DFT results

Mo_Co in CoSi(100) (Co/Si-terminated, site depth 3.0 Å) by r2SCAN+rVV10 on rescaled rev-vdW-DF2 geometries (remark: the same calculation in rev-vdW-DF2 missed its lab check on pure metals; the slab may have a lower magnetic state) -> seg. energy (ref. like site at depth 4.3 Å, negative favors this site) -0.24 eV
GaN (space group P63mc), Ga-site Ti at the (0001) ESF, q = +1 by DFT-r2SCAN (remark: not checked against measurements) -> dopant segregation energy at the site closest to the fault plane, taken from the side of the polar fault with the lower dopant energy, negative values meaning segregation is favored 0.165 eV, dopant segregation energy at the most favorable site near the fault, taken from the side of the polar fault with the lower dopant energy, negative values meaning segregation is favored 0.044 eV
Cu (space group Fm-3m), copper vacancy at the unstable stacking fault (USF) on (111) for a slip vector of 1/6[11-2] by DFT-r2SCAN (remark: not checked against measurements) -> ΔE_seg (site adjacent to the fault plane, nearest position, negative = segregation favored) -0.059 eV
GaAs (space group F-43m), Te substituting for As at an intrinsic stacking fault (ISF) on (111), q = +1 by PBEsol on rescaled r2SCAN geometries (VASP) (remark: not checked against measurements; uncertain by about 0.005 eV from the potential step across the fault) -> dopant segregation energy at the site closest to the fault plane, taken from the side of the polar fault with the lower dopant energy, negative values meaning segregation is favored -0.044 eV
InN (space group P63mc), substitutional Se solute on the N site at the (0001) growth fault (I1), q = +1 by HSE06 on r2SCAN geometries (remark: not checked against measurements) -> dopant segregation energy at the site closest to the fault plane, taken from the side of the polar fault with the lower dopant energy, negative values meaning segregation is favored -0.014 eV, dopant segregation energy at the most favorable site near the fault, taken from the side of the polar fault with the lower dopant energy, negative values meaning segregation is favored -0.046 eV
ZnS (space group F-43m), H interstitial at the (111) intrinsic stacking fault, q = +1 by HSE06 on r2SCAN geometries (remark: not checked against measurements; the reference site may not be converged) -> minimum segregation energy over sites in the planar fault, for the side of the polar fault on which the defect has the lower energy, negative if bound to the fault -0.079 eV
single P-for-Si substitution 0.6 Å beneath the terminating Ni layer of δ-Ni2Si(100), axis convention b < a < c by rev-vdW-DF2 (remark: this method missed its lab check on pure metals) -> seg. energy (ref. like site at depth 3.5 Å, negative favors this site) -0.76 eV
W (space group Im-3m), Cu substituting for W at the unstable stacking fault for 1/2[11-1] slip on (112) by DFT-r2SCAN (remark: not checked against measurements; the reference site may not be converged) -> ΔE_seg (site adjacent to the fault plane, nearest position, negative = segregation favored) -1.048 eV
single B-for-Zr substitution 4.3 Å under the terminating Si plane of ZrSi2(021), axes c < a < b, B relaxes off the site by RPBE on rescaled rev-vdW-DF2 geometries (remark: the same calculation in rev-vdW-DF2 missed its lab check on pure metals; metastable, as a structure with a displaced host atom lies lower; reference state: a host atom moved far off its site; reference state: metastable, as the impurity lies lower away from the site) -> seg. energy (ref. like site at depth 4.6 Å, negative favors this site) -0.37 eV
one oxygen atom incorporated on the rhodium sublattice of RhAl at 0.2 Å below the Al/Rh-terminated (110) face, optimized geometry has O off its nominal site by BEEF-vdW on rescaled rev-vdW-DF2 geometries (remark: the same calculation in rev-vdW-DF2 missed its lab check on pure metals; metastable, as the impurity lies lower away from the site; reference state: run without spin, though it may be magnetic) -> seg. energy (ref. like site at depth 4.3 Å, negative favors this site) -1.20 eV
IrAl (space group Pm-3m), tungsten on an aluminum site at an antiphase domain boundary lying on (110), shift vector 1/2[1-11], laterally offset from the ideal fault structure by DFT-r2SCAN (remark: not checked against measurements; the reference site may not be converged) -> ΔE_seg (site adjacent to the fault plane, nearest position, negative = segregation favored) -1.874 eV
Ta in place of one Si atom 1.5 Å below the Si-terminated IrSi(011) surface, axes b < a < c by RPBE on rescaled rev-vdW-DF2 geometries (remark: the same calculation in rev-vdW-DF2 missed its lab check on pure metals; a whole plane shifted sideways, so it may depend on the slab's size; reference state: a whole plane shifted sideways, so it may depend on the slab's size) -> seg. energy (ref. like site at depth 4.5 Å, negative favors this site) 0.09 eV